Simulation summary

Compound; Space group; Case; Theory; Remark; a-axis length [Å]; Unit cell dimension b [Å]; c [Å]; Average distance from the dopant site to its 6 nearest neighbors [Å]; Volume change per atom [%]
wolframite-type NiMoO4; P2/c; Lu substituting for Mo, 1 in 8; r²SCAN; not the ground state; 4.552; 5.617; 4.906; 2.185; -0.352